Calculated properties

Within r2SCAN with the gap of HSE06, with independent particles, AsLiTe2 (R-3) (gap: HSE06, wavelength: 1550, height: 310) is found to have a largest principal refractive index at 1550 nm of 3.20.